Relaxed structures from a DFT study of NiCl adsorbed on Al/Ni-terminated NiAl(110) precovered with 12.8 H per nm²

They can include metastable forms and reference structures, such as a clean host or a free molecule. Learned potentials proposed many of the starting structures, and made any amorphous part.

A slab (Al32ClH12Ni33), relaxed in rev-vdW-DF2 with the first 32 atoms held:
78
Lattice="9.9787 0 0 -3.3262 9.408 0 0 0 22.5" pbc="T T F"
Ni 0 0 6
Al 2.495 0 6
Ni 4.989 0 6
Al 7.484 0 6
Al -0.832 2.352 6
Ni 1.663 2.352 6
Al 4.158 2.352 6
Ni 6.652 2.352 6
Ni -1.663 4.704 6
Al 0.832 4.704 6
Ni 3.326 4.704 6
Al 5.821 4.704 6
Al -2.495 7.056 6
Ni 0 7.056 6
Al 2.495 7.056 6
Ni 4.989 7.056 6
Al 0.832 1.176 8.037
Ni 3.326 1.176 8.037
Al 5.821 1.176 8.037
Ni 8.316 1.176 8.037
Ni 0 3.528 8.037
Al 2.495 3.528 8.037
Ni 4.989 3.528 8.037
Al 7.484 3.528 8.037
Al -0.832 5.88 8.037
Ni 1.663 5.88 8.037
Al 4.158 5.88 8.037
Ni 6.653 5.88 8.037
Ni -1.663 8.232 8.037
Al 0.832 8.232 8.037
Ni 3.326 8.232 8.037
Al 5.821 8.232 8.037
Al 2.454 0.011 9.996
Al 0.845 4.714 10.047
Ni 5.002 7.021 10.043
Al 7.478 7.05 9.992
Ni 0.008 7.093 10.014
Al 2.503 7.078 9.994
Al 4.127 9.385 10.008
Ni 4.968 0.062 10.119
Ni 6.65 2.345 10.137
Al 4.145 2.381 10.11
Al 9.143 2.351 10.138
Ni 3.307 4.709 10.078
Al 5.823 4.673 10.082
Ni 8.318 4.671 10.123
Ni 9.957 0.035 10.179
Ni 1.631 2.371 10.155
Ni 3.083 1.028 12.048
Ni 6.733 5.932 12.046
Al -0.785 5.975 12.019
Ni 1.727 6.017 12.004
Ni -1.722 8.189 11.994
Ni 8.015 0.962 12.068
Al 4.192 5.889 12.075
Ni 3.235 8.19 12.083
Al 5.776 8.175 12.085
Al 0.788 8.261 12.079
Al 5.609 1.262 12.194
Al 7.645 3.447 12.179
Al 2.701 3.465 12.189
Al 0.679 1.202 12.272
Ni 0.318 3.862 12.262
Ni 5.246 3.758 12.394
H 2.759 6.862 13.032
H 7.29 7.199 13.007
H 4.326 9.027 13.023
H -0.669 9.111 12.98
H 6.454 4.667 13.124
H 0.737 5.269 13.076
H 2.877 1.997 13.275
H 4.051 4.321 13.299
H 5.439 2.543 13.413
H 7.736 1.761 13.531
H -1.02 3.865 13.454
H 0.69 3.044 13.655
Ni -0.776 2.363 13.78
Cl 0.225 0.576 14.633

A slab (Al32ClH12Ni33), relaxed in rev-vdW-DF2 with the first 32 atoms held:
78
Lattice="9.9787 0 0 -3.3262 9.408 0 0 0 22.5" pbc="T T F"
Ni 0 0 6
Al 2.495 0 6
Ni 4.989 0 6
Al 7.484 0 6
Al -0.832 2.352 6
Ni 1.663 2.352 6
Al 4.158 2.352 6
Ni 6.652 2.352 6
Ni -1.663 4.704 6
Al 0.832 4.704 6
Ni 3.326 4.704 6
Al 5.821 4.704 6
Al -2.495 7.056 6
Ni 0 7.056 6
Al 2.495 7.056 6
Ni 4.989 7.056 6
Al 0.832 1.176 8.037
Ni 3.326 1.176 8.037
Al 5.821 1.176 8.037
Ni 8.316 1.176 8.037
Ni 0 3.528 8.037
Al 2.495 3.528 8.037
Ni 4.989 3.528 8.037
Al 7.484 3.528 8.037
Al -0.832 5.88 8.037
Ni 1.663 5.88 8.037
Al 4.158 5.88 8.037
Ni 6.653 5.88 8.037
Ni -1.663 8.232 8.037
Al 0.832 8.232 8.037
Ni 3.326 8.232 8.037
Al 5.821 8.232 8.037
Al 0.861 4.702 10.046
Al -2.486 7.043 9.997
Ni 5.012 7.023 10.038
Ni 0.029 7.074 10.022
Al 2.514 7.07 9.995
Al -0.869 9.406 10
Al 4.127 9.382 10.004
Ni 4.964 0.052 10.119
Ni 6.649 2.349 10.135
Al 9.149 2.341 10.139
Al 4.149 2.371 10.1
Ni -1.642 4.665 10.116
Ni 3.332 4.702 10.076
Al 5.839 4.678 10.078
Ni 9.962 0.023 10.178
Ni 1.642 2.365 10.168
Ni 6.742 5.937 12.049
Al -0.763 5.954 12.034
Ni 1.722 6.01 12.01
Ni -1.728 8.184 12.008
Ni 3.081 1.012 12.058
Ni 7.993 0.964 12.052
Al 4.212 5.904 12.073
Al 0.792 8.247 12.091
Ni 3.233 8.189 12.077
Al 5.776 8.181 12.104
Al 5.599 1.26 12.189
Al 7.662 3.449 12.176
Al 2.737 3.452 12.185
Al 0.676 1.184 12.273
Ni 0.338 3.842 12.26
Ni 5.249 3.766 12.377
H -2.227 6.892 13.01
H 2.747 6.883 13.028
H 4.298 9.044 13.018
H -0.667 9.106 12.991
H 6.466 4.655 13.113
H 1.458 4.781 13.061
H 2.895 1.995 13.282
H 4.068 4.327 13.293
H 5.433 2.546 13.395
H 7.697 1.808 13.509
H -0.942 3.881 13.451
H 0.678 2.914 13.632
Ni -0.791 2.336 13.758
Cl 0.133 0.492 14.621

A slab (Al32ClH12Ni33), relaxed in rev-vdW-DF2 with the first 32 atoms held:
78
Lattice="9.9787 0 0 -3.3262 9.408 0 0 0 22.5" pbc="T T F"
Ni 0 0 6
Al 2.495 0 6
Ni 4.989 0 6
Al 7.484 0 6
Al -0.832 2.352 6
Ni 1.663 2.352 6
Al 4.158 2.352 6
Ni 6.652 2.352 6
Ni -1.663 4.704 6
Al 0.832 4.704 6
Ni 3.326 4.704 6
Al 5.821 4.704 6
Al -2.495 7.056 6
Ni 0 7.056 6
Al 2.495 7.056 6
Ni 4.989 7.056 6
Al 0.832 1.176 8.037
Ni 3.326 1.176 8.037
Al 5.821 1.176 8.037
Ni 8.316 1.176 8.037
Ni 0 3.528 8.037
Al 2.495 3.528 8.037
Ni 4.989 3.528 8.037
Al 7.484 3.528 8.037
Al -0.832 5.88 8.037
Ni 1.663 5.88 8.037
Al 4.158 5.88 8.037
Ni 6.653 5.88 8.037
Ni -1.663 8.232 8.037
Al 0.832 8.232 8.037
Ni 3.326 8.232 8.037
Al 5.821 8.232 8.037
Al 2.451 0.009 9.997
Al 0.893 4.748 10.041
Ni 4.984 7.004 10.035
Ni -0.009 7.099 10.018
Al 7.475 7.054 9.986
Al 4.115 9.375 10.011
Ni 4.962 0.024 10.133
Al -0.824 2.359 10.134
Al 4.163 2.356 10.104
Ni -1.614 4.691 10.113
Ni 3.361 4.676 10.051
Al 5.858 4.673 10.067
Al 2.482 7.039 10.057
Ni 9.949 0.048 10.156
Ni 6.656 2.345 10.158
Ni 1.65 2.372 10.159
Ni 6.745 5.933 12.042
Al -0.775 5.971 12.041
Ni -1.774 8.23 11.971
Ni 3.084 1.018 12.058
Ni 8.061 0.959 12.061
Ni 0.222 3.771 12.077
Al 4.206 5.877 12.06
Ni 3.262 8.189 12.096
Al 5.776 8.168 12.06
Al 0.782 8.254 12.102
Al 5.635 1.237 12.189
Al 2.699 3.447 12.164
Al 7.683 3.475 12.185
Al 0.666 1.198 12.33
Ni 5.242 3.736 12.33
Ni 1.686 6.015 12.29
H 1.44 4.482 13.032
H -2.239 6.935 12.989
H 4.361 9.045 13.031
H -0.707 9.104 12.976
H 6.447 4.652 13.089
H 2.941 6.817 13.089
H 2.853 2.019 13.27
H 4.088 4.3 13.261
H 0.592 6.697 13.256
H 7.699 1.856 13.396
H 5.432 2.536 13.377
H -0.807 3.917 13.432
Ni -0.841 2.382 13.833
Cl 0.506 0.971 14.781
